We ran transition-state theory on HSE06-D3(BJ)//r2SCAN+rVV10 on the reaction HfCp(NMe2)3 → Hf(C5H5)(NMe2)2* + NMe2* (HfCp(NMe2)3 = (cyclopentadienyl)tris(dimethylamido)hafnium) on amorphous HfO2 with a surface F density of 6.7 nm⁻² (lateral cell area 1.19 nm², under 10 Pa of gas) (remark: r2SCAN+rVV10 missed its lab check on sticking probabilities; a higher saddle may lie on the way; no saddle was found; one patch of a glass that a learned potential made; the slab has a lower form) and found that its log10 of the forward rate per site in s⁻¹ at 250 °C, ignoring the reverse reaction is 4.1.